1. TiFeSi2 (space group #225): PET-OMat-S (machine-learned potential) E_f -0.20 eV per atom
2. Bi2Te3O10 (space group #15), under biaxial strain of -1.5% in the (001) plane: PBEsol atomic volume 15.5 Å3/atom
3. Fe5Ga3 (space group #65): PBEsol E_f -0.13 eV per atom
4. MoRh3Al2 (space group P4/mmm), +1.5% uniaxial strain along [001]: r2SCAN (remark: doubtful: the average over energy may be far from the value at the Fermi level itself, and can even change the other way) electronic density of states near the Fermi level (within about 0.2 eV) 0.383 states/eV per atom
5. CePt2Zn3 (space group #191), under biaxial strain of -3% in the (0001) plane: r2SCAN (remark: doubtful) strain energy Es 18.01 meV per atom, average in-plane stress (tensile positive) -5.742 GPa
6. ordered Zn0.25Hg0.75S0.5Se0.5 (space group #42): PBEsol E_f -0.31 eV per atom
7. B20 CrGe (space group #198), -0.75% axial strain in the [111] direction: SevenNet-l3i5 (machine-learned potential) atomic volume 13.6 Å3/atom
8. ScAu6Zn (space group #123), at the lattice parameters of TiAu6Zn: HSE06 (remark: doubtful: it relaxed to a cell whose proportions differ from the given one's by over 8%) electronic density of states near the Fermi level (within about 0.2 eV) 0.319 states/eV per atom